## AuGe (space group P63/mmc, #194), non-spin-polarized
r2SCAN results
crystal density: 11.41 g/cm^3
cohesive energy: 3.53 eV atom⁻¹
electronic density of states at the Fermi level N(E_F): 0.324 per eV per atom

## AgNiF3 (space group Pnma, #62)
r2SCAN+U results
crystal density: 6.11 g/cm^3
decomposition energy ΔE_d (compound minus competing phases): -8 meV per atom

## BaAgAs (space group P63/mmc, #194)
HSE06 results
computed E_gap: 0.69 eV

## Sr2SnC3 (space group C2/m, #12)
r2SCAN+rVV10 results
remark: the magnetic order is undecided
magnetization M: 0.03 μ_B/atom

## KGaTe2 (space group I-42d, #122)
r2SCANh results
magnetization M: 0.00 μ_B/atom

## Ti3W5Ir2 (space group P4/mmm, #123)
derived from r2SCAN and from the RPA on formation and cohesion (on r2SCAN's orbitals) results
unsigned error in the DFT E_form relative to RPA: 0.05 eV atom⁻¹

## Ba7Cu3Nb4O21 (space group R3)
r2SCAN results
formation energy: -2.68 eV atom⁻¹

## Au5Ge2As3 (space group P-1, #2), non-spin-polarized
r2SCAN+rVV10 results
volume: 20.6 Å^3/atom

## Y3N (space group P6322, #182)
r2SCAN results
formation energy: -0.87 eV atom⁻¹

## BiNbSb2Te6 (space group P1)
r2SCAN+rVV10 results
formation energy: -0.26 eV atom⁻¹

## Co3O2(TeO3) (space group P-1, #2)
r2SCAN+U+rVV10 results
maximum local moment m_max: 2.61 μ_B
lowest energy among non-FM spin configurations, referenced to FM: -39 meV per magnetic atom

## CaMnTiN3 (space group Cmcm, #63)
r2SCAN results
maximum local moment m_max: 2.10 μ_B
magnetisation μ_0M: 0.00 T
magnitude of the spin polarisation of the Fermi-level density of states: 0.00 %
lowest energy among non-FM spin configurations, referenced to FM: -185 meV per magnetic atom

## LiAgGeO2 (space group I-4, #82)
r2SCAN results
magnetization M: 0.00 μ_B/atom

## Cs2SrCdI6 (space group P21/c, #14)
r2SCAN+rVV10 results
volume: 44.7 Å^3/atom

## Sr2TaP2 (space group P4/nmm, #129)
r2SCAN results
volume: 26.1 Å^3/atom

## lanthanum sesquioxide (La2O3) (space group Pbcn, #60), (1 0 0)-oriented surface
r2SCAN results
ionization potential (IP): 3.92 eV

## BaMoAgP3 (space group P4/mmm, #123)
r2SCAN results
formation energy: -0.52 eV atom⁻¹

## Ti3S4F (space group P1)
r2SCAN+rVV10 results
crystal density: 3.51 g/cm^3
decomposition energy ΔE_d (compound minus competing phases): 36 meV per atom
cohesive energy: 5.46 eV atom⁻¹
electronic density of states at the Fermi level N(E_F): 0.47 per eV per atom

## Pd2TiO6 (space group Cmmm, #65), (0 1 0)-oriented surface
r2SCAN results
workfunction: 6.83 eV

## TiWB2 (space group Pmc21, #26)
PBEsol results
crystal density: 10.39 g/cm^3
decomposition energy ΔE_d (compound minus competing phases): 7 meV per atom
electronic density of states at the Fermi level N(E_F): 0.17 per eV per atom

## La3Ag3Al2 (space group P21/m, #11)
r2SCAN results
remark: the magnetic order is undecided
magnetization M: 0.05 μ_B/atom

## Zr3GeO8 (space group I-42m, #121)
HSE06 results
computed direct band gap: 5.98 eV
computed fundamental gap including spin–orbit effects: 5.76 eV
crystal density: 6.03 g/cm^3
decomposition energy ΔE_d (compound minus competing phases): 6 meV per atom

## Cu3AgPO2 (space group P1, #1)
r2SCAN+rVV10 results
formation energy: -0.79 eV atom⁻¹

## Pd7H5 (space group Immm, #71)
r2SCAN results
formation energy: -0.06 eV atom⁻¹